At the r²SCAN+U level, CdNpF6 [No. 225] shows a width of the fully spin-polarized energy window below the VBM of 2.04 eV and an opposite-spin CBM relative to the overall CBM of 0.41 eV.

According to r²SCAN+rVV10, Tl2Ce2USe6 [No. 12] has an average volume per atom of 32.9 Å3/atom.